Compound  Space group  System  Method  Specific surface energy [J m-2]
RbBO₂  R3̄c, No. 167  (101̄1) slab  r2SCAN meta-GGA  0.29